* Al5P2As3 (I-4m2): GGA-PBEsol compression modulus 78 GPa
* AgLaN (P4/nmm): optPBE-vdW compression modulus 87 GPa
* CdScRbBr6 (P312): GGA-PBEsol compression modulus 13 GPa
* ZrCu4S4 (I-42m): MACE-MPA-0 (machine-learned potential) compression modulus 69 GPa
* ZrSiO4 (I41/amd): GGA-PBEsol compression modulus 221 GPa [measured: bulk modulus 223.9 GPa (zircon, 298 K, adiabatic)]
* GaTi3C (Pm-3m): GGA-PBEsol compression modulus 166 GPa
* GaAlRbCsS4 (C2): GGA-PBEsol compression modulus 16 GPa
* IrNb7 (I4/mmm): PET-OMat-S (machine-learned potential) compression modulus 196 GPa